DFT results

1. rhombohedral AlGa3InSb5 (space group No. 160): GAM formation energy -0.03 eV per atom
2. orthorhombic FePSe (space group No. 31): PBEsol formation energy -0.49 eV per atom
3. BaSrSb2O4Cl2 (space group Amm2): HSE06 formation energy -2.15 eV per atom
4. Nb2MoPt (space group Fm-3m): PBEsol formation energy -0.22 eV per atom
5. rhombohedral Sn3S5Se (space group No. 146): r2SCAN+rVV10 formation energy -0.57 eV per atom
6. tetragonal CdCa4Ba (space group No. 123): r2SCAN+D3(BJ)+SOC formation energy -0.10 eV per atom
7. tetragonal SnCaSe2 (space group No. 123): OFR2 formation energy -1.29 eV per atom
8. tetragonal Ag3ZrSc2 (space group No. 123): HSE06 (remark: doubtful: it includes the strain energy of another functional's geometry) formation energy -0.15 eV per atom
9. orthorhombic SnCu6TeSe4S4 (space group No. 44): PBEsol formation energy -0.12 eV per atom
10. rhombohedral ordered InP0.75As0.25 (space group No. 166): HSE06 formation energy -0.04 eV per atom
11. tetragonal Ag2PdHf3 (space group No. 123): r2SCAN+D3(BJ)-ATM formation energy -0.11 eV per atom
12. trigonal Ta2KNaS4 (space group No. 164): WC (remark: doubtful: it includes the strain energy of another functional's geometry) formation energy -1.25 eV per atom
13. tetragonal WGeSi (space group No. 107): MACE-MPA-0 (machine-learned potential) formation energy -0.13 eV per atom
14. BiSb3Te6 (space group Cm): MACE-MPA-0+D3(BJ) (machine-learned potential) formation energy -0.16 eV per atom
15. cubic PdMoHf2 (space group No. 225): SCAN formation energy -0.50 eV per atom
16. monoclinic CuMo3 (space group No. 10): PBEsol formation energy 0.22 eV per atom
17. trigonal Ga3BN2P2 (space group No. 156): r2SCAN+D3(BJ) formation energy -0.36 eV per atom
18. tetragonal PtLa2 (space group No. 140): r2SCAN+rVV10 formation energy -0.78 eV per atom
19. KTlI2 (space group R3m): SG4 formation energy -1.07 eV per atom
20. tetragonal GeSbO2I (space group No. 107): SevenNet-0 (machine-learned potential) formation energy -1.03 eV per atom
21. monoclinic Sn2TeSe4S2 (space group No. 5): PET-OMat-S+D3(BJ) (machine-learned potential) formation energy -0.30 eV per atom
22. trigonal Cd7MgSSe7 (space group No. 156): PET-MAD-S 1.6 (machine-learned potential) formation energy -0.86 eV per atom
23. Hf2Au3Rh (space group P4mm): OFR2 formation energy -0.70 eV per atom
24. monoclinic ZnMn4SSeTe3 (space group No. 8): r2SCAN (remark: not the ground state) formation energy -0.68 eV per atom
25. monoclinic HgNa2SiS3Te (space group No. 8): HSE06 formation energy -0.77 eV per atom
26. monoclinic NbTa5C3 (space group No. 8): mBEEF formation energy -0.56 eV per atom
27. SrBO3 (space group P1): r2SCAN formation energy -2.60 eV per atom
28. KInH2F4 (space group I422): HSE06 formation energy -1.99 eV per atom
29. tetragonal Ni2RuW (space group No. 139): r2SCAN formation energy 0.02 eV per atom
30. LiPd2Au9 (space group P-3m1): LDA formation energy -0.18 eV per atom
31. MgInAlSe4 (space group I-4): optB88-vdW (remark: doubtful: it includes the strain energy of another functional's geometry) formation energy -0.92 eV per atom
32. Pb2Si3Ge3 (space group Cm): PBEsol formation energy 0.26 eV per atom